Relaxed structures from a DFT study of interstitial Au at the 30° Shockley partial in Si (Fd-3m)

They can include metastable forms and reference structures, such as a clean host or a free molecule. Learned potentials proposed many of the starting structures, and made any amorphous part.

The defect in the dipole's cell (AuSi576, net moment 1 μB), relaxed in r2SCAN:
577
Lattice="20.5541 -18.8822 0.9265 19.5229 18.8822 -0.7957 0 0 15.3992" pbc="T T T"
Si 11.992 9.032 -0.316
Si 27.567 9.822 -0.266
Si 25.382 6.669 -0.171
Si 25.362 9.018 -0.183
Si 14.233 9.811 -0.202
Si 14.26 12.179 -0.183
Si 16.549 3.532 -0.083
Si 23.224 3.529 -0.065
Si 16.499 5.889 -0.15
Si 23.171 5.881 -0.122
Si 18.725 6.667 -0.121
Si 18.707 9.024 -0.138
Si 20.931 9.806 -0.134
Si 20.941 12.162 -0.107
Si 23.16 12.948 -0.132
Si 16.503 12.952 -0.116
Si 23.197 15.305 -0.068
Si 21.016 2.74 -0.042
Si 16.565 15.311 -0.045
Si 18.807 16.105 -0.019
Si 12.379 -0.412 0.14
Si 18.911 -0.399 0.085
Si 14.55 0.389 0.069
Si 21.115 0.386 0.068
Si 12.422 -2.78 0.265
Si 25.747 -2.75 0.259
Si 28.085 -6.662 0.408
Si 10.288 -6.037 0.434
Si 10.284 -3.729 0.435
Si 30.32 -5.841 0.513
Si 30.327 -3.451 0.456
Si 8.049 -6.728 0.554
Si 5.88 -2.773 0.669
Si 32.604 -2.744 0.831
Si 5.956 -0.392 0.846
Si 3.792 0.41 0.936
Si 39.566 -0.41 1.065
Si 37.379 0.396 1.114
Si 32.815 -0.406 1.234
Si 4.067 2.764 1.16
Si 6.334 3.531 1.242
Si 6.378 5.895 1.319
Si 33.11 3.599 1.423
Si 33.13 5.94 1.471
Si 8.626 6.649 1.519
Si 28.699 6.713 1.608
Si 28.687 9.052 1.63
Si 10.876 9.84 1.583
Si 9.188 -0.625 1.715
Si 10.95 2.694 1.681
Si 30.899 2.871 1.661
Si 13.136 5.881 1.682
Si 26.504 5.892 1.742
Si 15.357 9.031 1.737
Si 13.173 3.517 1.763
Si 26.548 3.538 1.796
Si 19.841 5.88 1.813
Si 15.367 6.669 1.76
Si 22.059 6.663 1.804
Si 22.038 9.016 1.788
Si 17.59 9.809 1.784
Si 24.254 9.798 1.751
Si 24.255 12.147 1.774
Si 17.609 12.168 1.811
Si 19.839 12.952 1.828
Si 17.678 2.743 1.866
Si 24.346 2.743 1.86
Si 19.895 3.526 1.872
Si 19.892 15.309 1.898
Si 22.117 16.106 1.881
Si 15.595 -0.401 2.043
Si 22.256 -0.403 1.992
Si 28.793 -0.38 1.982
Si 11.247 0.368 2.037
Si 17.799 0.391 2.007
Si 24.456 0.389 1.965
Si 17.968 -16.117 2.088
Si 20.193 -15.32 2.073
Si 20.241 -12.963 2.147
Si 20.173 -3.538 2.116
Si 15.724 -2.755 2.129
Si 22.39 -2.755 2.124
Si 15.819 -12.162 2.198
Si 22.47 -12.179 2.166
Si 15.82 -9.813 2.226
Si 22.486 -9.82 2.196
Si 18.036 -9.029 2.19
Si 24.718 -9.041 2.245
Si 18.013 -6.676 2.179
Si 24.705 -6.679 2.226
Si 13.57 -5.908 2.241
Si 20.229 -5.892 2.171
Si 13.526 -3.555 2.192
Si 26.897 -3.527 2.225
Si 11.387 -9.069 2.345
Si 26.936 -5.891 2.305
Si 9.171 -2.885 2.326
Si 29.122 -2.705 2.31
Si 30.859 0.61 2.282
Si 29.2 -9.851 2.405
Si 11.375 -6.73 2.369
Si 31.45 -6.661 2.469
Si 6.943 -5.957 2.498
Si 6.963 -3.618 2.544
Si 33.702 -5.913 2.663
Si 33.754 -3.551 2.74
Si 7.26 0.366 2.695
Si 36.017 -2.775 2.813
Si 2.727 -0.408 2.856
Si 0.539 0.398 2.906
Si 36.276 -0.417 3.016
Si 34.111 0.407 3.111
Si 7.479 2.707 3.15
Si 34.198 2.777 3.304
Si 32.026 6.713 3.418
Si 9.749 3.434 3.537
Si 9.753 5.826 3.478
Si 29.785 6.024 3.545
Si 11.993 9.03 3.536
Si 29.787 3.716 3.553
Si 11.988 6.649 3.58
Si 27.581 9.81 3.582
Si 14.317 2.736 3.73
Si 27.649 2.765 3.727
Si 16.494 5.884 3.702
Si 23.18 5.882 3.726
Si 18.72 6.665 3.73
Si 25.391 6.672 3.674
Si 18.707 9.022 3.711
Si 25.368 9.022 3.665
Si 14.232 9.812 3.651
Si 20.931 9.806 3.716
Si 14.255 12.18 3.675
Si 20.947 12.163 3.741
Si 23.17 12.95 3.715
Si 16.497 12.954 3.738
Si 21.023 2.741 3.806
Si 16.542 3.526 3.77
Si 23.232 3.528 3.782
Si 16.554 15.314 3.813
Si 23.219 15.308 3.777
Si 18.794 16.105 3.836
Si 18.948 -0.397 3.926
Si 25.511 -0.401 3.935
Si 21.149 0.388 3.911
Si 27.682 0.398 3.886
Si 21.28 -16.115 3.991
Si 16.886 -15.313 4.037
Si 23.521 -15.321 4.018
Si 19.053 -2.751 4.031
Si 12.226 -0.43 4.047
Si 14.438 0.386 3.951
Si 16.917 -12.958 4.105
Si 23.577 -12.962 4.094
Si 19.137 -12.172 4.081
Si 19.144 -9.816 4.112
Si 21.368 -9.034 4.118
Si 21.348 -6.678 4.105
Si 16.901 -5.894 4.105
Si 23.573 -5.899 4.135
Si 16.846 -3.541 4.054
Si 23.521 -3.543 4.071
Si 12.415 -2.776 4.122
Si 25.741 -2.748 4.114
Si 25.819 -12.186 4.161
Si 12.508 -9.838 4.241
Si 25.843 -9.819 4.184
Si 14.712 -9.032 4.161
Si 14.691 -6.682 4.154
Si 28.083 -9.038 4.302
Si 28.09 -6.659 4.256
Si 10.245 -5.917 4.29
Si 10.226 -3.556 4.298
Si 30.341 -3.45 4.295
Si 8.046 -6.726 4.404
Si 30.329 -5.839 4.355
Si 5.921 -2.792 4.511
Si 6.139 -0.43 4.634
Si 32.629 -2.735 4.652
Si 3.933 0.392 4.74
Si 30.918 0.615 4.77
Si 39.495 -0.408 4.943
Si 32.979 -0.402 5.004
Si 37.3 0.396 5
Si 4.087 2.756 4.999
Si 6.349 3.521 5.075
Si 6.387 5.89 5.16
Si 33.131 3.617 5.252
Si 33.139 5.953 5.321
Si 30.93 2.871 5.385
Si 8.632 6.648 5.364
Si 10.875 9.844 5.432
Si 10.923 2.681 5.546
Si 13.127 5.87 5.536
Si 28.692 6.728 5.504
Si 28.685 9.062 5.503
Si 13.158 3.502 5.618
Si 26.537 3.547 5.648
Si 26.497 5.9 5.599
Si 15.361 6.66 5.611
Si 22.061 6.663 5.65
Si 15.356 9.023 5.586
Si 22.038 9.015 5.637
Si 17.59 9.805 5.632
Si 24.253 9.796 5.6
Si 24.251 12.144 5.628
Si 28.978 -0.359 5.735
Si 17.683 2.745 5.712
Si 24.34 2.745 5.718
Si 19.898 3.527 5.72
Si 19.844 5.881 5.661
Si 17.613 12.164 5.657
Si 19.843 12.951 5.674
Si 19.9 15.309 5.74
Si 22.127 16.107 5.721
Si 15.629 -0.401 5.85
Si 17.824 0.392 5.831
Si 17.957 -16.117 5.947
Si 20.185 -15.319 5.929
Si 22.238 -0.403 5.867
Si 24.432 0.391 5.851
Si 20.236 -12.961 5.999
Si 15.827 -12.155 6.045
Si 22.466 -12.174 6.018
Si 22.486 -9.814 6.047
Si 18.038 -9.026 6.042
Si 18.012 -6.674 6.033
Si 20.229 -5.892 6.024
Si 13.533 -3.557 6.04
Si 20.172 -3.538 5.969
Si 15.729 -2.755 5.971
Si 22.388 -2.755 5.977
Si 11.091 0.348 5.987
Si 15.823 -9.807 6.077
Si 24.72 -9.033 6.097
Si 24.713 -6.67 6.075
Si 13.575 -5.91 6.084
Si 26.915 -3.512 6.072
Si 29.152 -2.693 6.147
Si 11.387 -9.069 6.17
Si 11.379 -6.733 6.17
Si 26.948 -5.879 6.152
Si 29.202 -9.851 6.253
Si 31.445 -6.654 6.321
Si 9.145 -2.875 6.304
Si 6.937 -5.959 6.352
Si 6.945 -3.623 6.423
Si 33.692 -5.898 6.517
Si 33.734 -3.529 6.596
Si 2.784 -0.405 6.648
Si 7.097 0.395 6.648
Si 35.998 -2.767 6.67
Si 0.592 0.399 6.708
Si 36.168 -0.403 6.915
Si 9.145 -0.623 6.96
Si 33.965 0.421 7.007
Si 7.451 2.725 7.02
Si 34.165 2.783 7.156
Si 9.746 5.832 7.332
Si 32.028 6.72 7.268
Si 9.734 3.443 7.393
Si 29.843 3.565 7.378
Si 29.825 5.92 7.385
Si 11.984 6.652 7.431
Si 11.993 9.032 7.383
Si 27.565 9.827 7.433
Si 25.381 6.672 7.527
Si 25.362 9.02 7.516
Si 14.233 9.811 7.497
Si 14.26 12.179 7.517
Si 14.33 2.737 7.576
Si 27.658 2.768 7.566
Si 16.549 3.532 7.618
Si 23.224 3.53 7.635
Si 16.499 5.888 7.551
Si 23.171 5.882 7.579
Si 18.725 6.668 7.579
Si 18.707 9.024 7.562
Si 20.931 9.806 7.566
Si 20.941 12.162 7.593
Si 23.161 12.948 7.567
Si 16.503 12.952 7.581
Si 23.198 15.304 7.631
Si 25.627 -0.395 7.749
Si 27.836 0.42 7.665
Si 21.017 2.74 7.659
Si 16.563 15.311 7.652
Si 18.806 16.105 7.678
Si 21.293 -16.116 7.833
Si 12.379 -0.412 7.84
Si 18.912 -0.398 7.788
Si 14.549 0.389 7.77
Si 21.117 0.387 7.773
Si 16.866 -15.317 7.891
Si 23.533 -15.323 7.858
Si 23.583 -12.963 7.937
Si 19.133 -12.174 7.933
Si 16.839 -3.538 7.906
Si 23.53 -3.535 7.919
Si 19.046 -2.751 7.882
Si 16.911 -12.96 7.958
Si 25.825 -12.192 8.005
Si 19.146 -9.816 7.962
Si 25.845 -9.823 8.031
Si 14.707 -9.033 8.012
Si 21.37 -9.032 7.969
Si 14.682 -6.684 8.007
Si 21.354 -6.674 7.954
Si 16.892 -5.892 7.957
Si 23.58 -5.893 7.984
Si 12.422 -2.78 7.965
Si 25.756 -2.745 7.96
Si 12.493 -9.818 8.092
Si 28.088 -6.658 8.107
Si 10.289 -6.037 8.133
Si 10.285 -3.729 8.135
Si 28.084 -9.039 8.15
Si 30.324 -5.834 8.209
Si 30.329 -3.442 8.153
Si 8.048 -6.725 8.254
Si 5.881 -2.773 8.368
Si 32.603 -2.718 8.521
Si 5.957 -0.392 8.543
Si 3.794 0.41 8.633
Si 39.567 -0.409 8.754
Si 37.379 0.397 8.798
Si 32.834 -0.374 8.934
Si 4.067 2.765 8.859
Si 6.335 3.531 8.941
Si 6.378 5.896 9.018
Si 33.12 3.611 9.122
Si 33.135 5.948 9.172
Si 8.627 6.65 9.219
Si 30.908 2.886 9.336
Si 28.696 6.727 9.307
Si 28.686 9.062 9.33
Si 10.876 9.843 9.281
Si 9.187 -0.625 9.415
Si 10.95 2.695 9.38
Si 13.136 5.881 9.382
Si 26.503 5.899 9.441
Si 15.357 9.031 9.436
Si 13.173 3.518 9.463
Si 26.545 3.546 9.495
Si 19.841 5.881 9.513
Si 15.367 6.669 9.459
Si 22.058 6.664 9.503
Si 22.038 9.017 9.488
Si 17.59 9.809 9.483
Si 24.254 9.799 9.451
Si 24.255 12.148 9.474
Si 17.609 12.168 9.509
Si 19.839 12.952 9.526
Si 17.678 2.744 9.565
Si 24.349 2.744 9.56
Si 19.895 3.527 9.572
Si 19.892 15.309 9.596
Si 22.118 16.106 9.58
Si 15.593 -0.401 9.743
Si 22.275 -0.4 9.69
Si 28.836 -0.375 9.666
Si 11.246 0.368 9.737
Si 17.797 0.391 9.707
Si 24.485 0.391 9.661
Si 17.97 -16.117 9.786
Si 20.195 -15.319 9.772
Si 20.242 -12.962 9.846
Si 20.176 -3.535 9.815
Si 15.724 -2.754 9.829
Si 22.394 -2.753 9.823
Si 15.824 -12.157 9.899
Si 22.471 -12.177 9.865
Si 15.822 -9.808 9.926
Si 22.487 -9.818 9.896
Si 18.038 -9.026 9.89
Si 24.72 -9.038 9.945
Si 18.015 -6.673 9.879
Si 24.709 -6.676 9.925
Si 13.57 -5.907 9.941
Si 20.232 -5.89 9.871
Si 13.526 -3.554 9.892
Si 26.902 -3.523 9.926
Si 30.906 0.621 9.888
Si 11.388 -9.066 10.047
Si 26.94 -5.887 10.005
Si 9.171 -2.885 10.026
Si 29.128 -2.703 10.011
Si 29.201 -9.849 10.104
Si 11.375 -6.728 10.07
Si 31.45 -6.656 10.167
Si 6.943 -5.956 10.199
Si 6.963 -3.618 10.244
Si 33.701 -5.903 10.359
Si 33.745 -3.538 10.433
Si 7.258 0.366 10.394
Si 36.017 -2.775 10.51
Si 2.729 -0.407 10.551
Si 0.542 0.399 10.598
Si 36.31 -0.421 10.712
Si 34.151 0.387 10.773
Si 7.479 2.707 10.849
Si 34.206 2.764 10.993
Si 32.031 6.714 11.12
Si 9.748 3.435 11.236
Si 29.792 3.728 11.227
Si 9.753 5.826 11.178
Si 29.788 6.033 11.238
Si 11.993 9.032 11.234
Si 11.988 6.651 11.279
Si 14.231 9.815 11.349
Si 27.581 9.811 11.285
Si 14.317 2.736 11.43
Si 27.656 2.782 11.422
Si 16.494 5.884 11.401
Si 23.18 5.882 11.426
Si 18.72 6.666 11.429
Si 25.391 6.674 11.375
Si 18.706 9.023 11.411
Si 25.367 9.024 11.365
Si 20.931 9.807 11.416
Si 14.254 12.184 11.372
Si 20.947 12.164 11.441
Si 16.498 12.953 11.436
Si 23.169 12.95 11.415
Si 21.024 2.742 11.505
Si 16.542 3.527 11.469
Si 23.232 3.528 11.481
Si 16.554 15.311 11.51
Si 23.218 15.308 11.477
Si 18.794 16.106 11.534
Si 18.95 -0.397 11.622
Si 25.546 -0.393 11.636
Si 21.152 0.389 11.604
Si 27.726 0.422 11.572
Si 21.28 -16.115 11.69
Si 16.888 -15.314 11.734
Si 23.521 -15.32 11.717
Si 19.054 -2.75 11.729
Si 12.225 -0.429 11.747
Si 14.437 0.386 11.65
Si 16.919 -12.958 11.805
Si 23.577 -12.961 11.793
Si 19.139 -12.172 11.78
Si 19.146 -9.815 11.812
Si 21.369 -9.032 11.817
Si 21.35 -6.675 11.804
Si 16.902 -5.893 11.805
Si 23.576 -5.895 11.834
Si 16.847 -3.541 11.753
Si 23.524 -3.538 11.77
Si 12.415 -2.775 11.822
Si 25.745 -2.743 11.813
Si 25.819 -12.186 11.86
Si 12.51 -9.836 11.942
Si 25.844 -9.818 11.883
Si 14.714 -9.03 11.861
Si 14.692 -6.681 11.854
Si 28.084 -9.037 12.001
Si 28.092 -6.657 11.956
Si 10.245 -5.916 11.991
Si 10.225 -3.555 11.999
Si 30.343 -3.446 11.997
Si 8.045 -6.725 12.107
Si 30.332 -5.836 12.055
Si 5.921 -2.792 12.211
Si 6.136 -0.43 12.334
Si 32.631 -2.727 12.354
Si 3.929 0.392 12.44
Si 30.973 0.625 12.365
Si 39.512 -0.408 12.64
Si 33.031 -0.399 12.675
Si 37.325 0.397 12.693
Si 4.086 2.756 12.699
Si 6.348 3.521 12.775
Si 33.141 3.604 12.946
Si 6.386 5.889 12.859
Si 33.143 5.943 13.02
Si 30.935 2.874 13.052
Si 8.632 6.648 13.064
Si 10.875 9.846 13.132
Si 10.922 2.681 13.245
Si 13.126 5.87 13.235
Si 28.695 6.719 13.205
Si 28.687 9.056 13.204
Si 13.158 3.502 13.317
Si 26.538 3.546 13.348
Si 26.497 5.898 13.298
Si 15.36 6.662 13.31
Si 22.061 6.663 13.349
Si 15.356 9.025 13.284
Si 22.037 9.015 13.336
Si 17.59 9.805 13.332
Si 24.253 9.796 13.301
Si 24.251 12.144 13.328
Si 17.682 2.745 13.411
Si 24.341 2.745 13.416
Si 19.898 3.527 13.419
Si 19.844 5.881 13.36
Si 17.612 12.165 13.357
Si 19.843 12.951 13.374
Si 19.898 15.309 13.44
Si 22.126 16.107 13.421
Si 15.63 -0.401 13.548
Si 29.008 -0.375 13.468
Si 17.825 0.392 13.528
Si 24.431 0.391 13.541
Si 17.958 -16.116 13.646
Si 20.186 -15.318 13.629
Si 22.238 -0.404 13.558
Si 20.237 -12.961 13.699
Si 15.828 -12.157 13.745
Si 22.466 -12.174 13.718
Si 22.486 -9.815 13.746
Si 18.038 -9.027 13.742
Si 18.012 -6.674 13.733
Si 20.229 -5.892 13.723
Si 13.533 -3.558 13.74
Si 20.172 -3.538 13.667
Si 15.729 -2.755 13.67
Si 22.387 -2.756 13.675
Si 11.09 0.349 13.687
Si 15.823 -9.809 13.777
Si 24.719 -9.035 13.796
Si 24.711 -6.673 13.774
Si 13.575 -5.91 13.784
Si 26.909 -3.517 13.77
Si 11.388 -9.071 13.871
Si 11.379 -6.734 13.87
Si 26.945 -5.883 13.852
Si 29.147 -2.712 13.853
Si 29.202 -9.851 13.953
Si 31.446 -6.653 14.023
Si 9.145 -2.875 14.004
Si 6.937 -5.96 14.054
Si 6.945 -3.623 14.123
Si 33.694 -5.895 14.217
Si 33.738 -3.525 14.295
Si 7.095 0.395 14.348
Si 36.007 -2.769 14.37
Si 2.783 -0.405 14.352
Si 0.59 0.398 14.414
Si 36.214 -0.41 14.611
Si 9.144 -0.622 14.66
Si 34.011 0.4 14.702
Si 7.45 2.725 14.72
Si 34.162 2.766 14.859
Au 31.005 0.175 14.972
Si 9.746 5.832 15.032
Si 32.026 6.709 14.965
Si 9.733 3.443 15.092
Si 29.85 3.533 15.074
Si 29.826 5.897 15.084
Si 11.984 6.651 15.13
Si 14.33 2.736 15.276
Si 27.656 2.754 15.263
Si 27.789 0.404 15.372
Si 21.292 -16.116 15.533
Si 25.585 -0.401 15.453
Si 16.861 -15.322 15.591
Si 23.532 -15.324 15.558
Si 23.582 -12.964 15.637
Si 19.131 -12.177 15.633
Si 16.838 -3.539 15.605
Si 23.524 -3.54 15.619
Si 19.046 -2.752 15.581
Si 16.909 -12.964 15.657
Si 25.824 -12.193 15.704
Si 19.144 -9.819 15.662
Si 25.844 -9.825 15.731
Si 14.706 -9.037 15.712
Si 21.368 -9.035 15.668
Si 14.681 -6.686 15.707
Si 21.351 -6.678 15.654
Si 16.891 -5.894 15.656
Si 23.576 -5.897 15.683
Si 12.492 -9.825 15.791
Si 28.082 -9.042 15.85
